DFT results

Crystal, Symmetry, Case, Functional, Remark, Computed minimum direct band gap [eV], measured
Ag3NbS2TeSe, "Cm, monoclinic", +1% biaxial strain in the (001) plane, HISS, -, 2.769, -
LaCoH6, R-3m, -1% biaxial strain in the (0001) plane, DFT (r2SCAN), -, 2.263, -
LiGaSSe, "I2_12_12_1, orthorhombic", -, r²SCANh, -, 3.787, -
InAlPSb, "Pmm2, orthorhombic", "-3% biaxial strain in the (001) plane, other dimensions held", r²SCAN0, -, 1.820, -
MgHgS2, R-3m, -, SG4, -, 2.017, -
zinc blende indium monoantimonide, -, +2.4% uniaxial strain along [110], hybrid DFT (HSE06), doubtful: the gap is so narrow that the bands may be crossed or inverted, 0.115, "unstrained InSb (sphalerite, F-43m): band gap 0.18 eV (at Γ)"
RaInO6I, "P312, trigonal", -, HSEsol, -, 3.889, -
NaBi2TaO6, R3, "+3% biaxial strain in the (10-10) plane, other dimensions held", hybrid DFT (HSE06), -, 4.389, -
Cu2ZnGa2Se5, Cm, -, r²SCAN+SOC, -, 0.232, -
In2Al2P3As, "R3m, rhombohedral", -, DD-r²SCANH, -, 1.911, -
Ba2Sr2Ti2Te7Se, "P1, triclinic", at 2 GPa, hybrid DFT (HSE06), -, 1.435, -
HgPb3S2Se2, "Pmm2, orthorhombic", -, DFT (r2SCAN), doubtful: the gap is so narrow that the bands may be crossed or inverted, 0.644, -
InAl2P3, Imm2, +2.4% biaxial strain in the (001) plane, PBEsol+D3, -, 1.597, -
LiH, R3m, -, DFT (LDA), -, 2.904, -
B8 baria, -, -, GW (G0W0@HSE06), -, 4.177, "BaO (NaCl type, Fm-3m): smallest direct gap 3.98 eV (single crystal, 2 K, direct gap at X point)"
chalcopyrite silver aluminum ditelluride, -, -1.6% biaxial strain in the (110) plane, HISS+SOC, -, 2.309, "unstrained AgAlTe2 (chalcopyrite, I-42d): band gap 2.27 eV (direct)"